{"formula": "Ca2Ag", "sg": "I4/mcm, no. 140", "xc": "BLYP", "density of states N(E) averaged over approximately EF ± 0.2 eV [states/eV per atom]": 0.802}
{"formula": "Ti5Sb", "sg": "Cmmm", "xc": "GGA-PBEsol", "density of states N(E) averaged over approximately EF ± 0.2 eV [states/eV per atom]": 1.167}